[r2SCAN+D3(BJ)] In3Al3SeSTe4 (space group Cm): mean electron effective mass = 0.44 electron masses
[r2SCAN+D3(BJ)] SnPt2Se6 (space group P-31m, no. 162), sheet, 1 layer: mean electron effective mass = 0.61 electron masses
[DFT-PBEsol] Be8SeO7 (space group P3m1, no. 156): mean electron effective mass = 0.60 electron masses
[r2SCAN+D3(BJ)] TiSn3S8 (space group P2/m, no. 10), sheet, 2 layers: mean electron effective mass = 0.46 electron masses